According to r²SCAN+rVV10, ScHf2TiN5 (space group Cm, #8) has a calculated density of 7.64 g/cm^3 and a cohesive energy of the solid of 7.08 eV per atom. At the HSE06 level, cooperite (PtS) shows a computed smallest valence-to-conduction band separation at the same k-point of 1.78 eV. In the lab, PtS (P42/mmc) shows a band gap of 0.64 eV (thermal gap).